Task: estimate the HSE06 on r2SCAN geometries result for GaAs (F-43m) with Sn replacing 3.7% of the Ga atoms (8.1×10²⁰ cm⁻³) (periodic neutral impurities, r2SCAN lattice of the undoped host, spin-orbit coupling neglected) (remark: not checked against measurements).
Answer: n/N_D 1 and theoretical host bandgap before doping 1.318 eV

Q: What does ωB97M-V//ωB97X-D3(BJ) give for gaseous As(tBu)Cl (name: (tert-butyl)chloroarsenic) (remark: not checked against measurements)?
A: The adiabatic electron affinity EA_ad is 1.37 eV.

Task: estimate the LAK on r2SCAN geometries result for a Zn atom (with a share of the trapped electrons; neighbours O at 1.98, 2.04 and 2.07 Å; nearest metal Zn at 2.60 Å; 1.79 Å from the defect) at an O vacancy (charge 0; the missing O was bonded to 1 In and 3 Zn; nearest metals Zn at 1.8 Å, Zn at 1.8 Å, Zn at 1.8 Å, In at 2.2 Å and Zn at 3.1 Å) in In-Zn-O in the amorphous phase (In:Zn at. ratio 1:3) (remark: such values missed their lab check; a learned potential made the glass; includes a lasting rearrangement of the glass; the sign means little, as η is near 1).
Answer: C_Q(⁶⁷Zn) -11.9 MHz and EFG asymmetry parameter η 0.85

Task: estimate the GGA-PBEsol result for perovskite SrTiO3 with 1 Ba for Sr in 4 formula units ((001) film clamped to the lattice of SrMoO3, space group Pmm2, pseudocubic axes a ≤ b, single domain at 0 K and fixed strain) (remark: the same calculation in r2SCAN+rVV10 missed its lab check; for one orientation of the dopants; the cell is polar, so this may be a frozen ferroelectric's response; its symmetry isn't settled; omits the quantum motion that keeps real SrTiO3 non-polar).
Answer: out-of-plane ε_r between E = −1 and +1 MV/cm 173, out-of-plane polarization change ΔP_⊥ under an applied field of 1 MV/cm 15.25 μC/cm² and energy-storage density W at 1 MV/cm normal to the film 6.04 J/cm³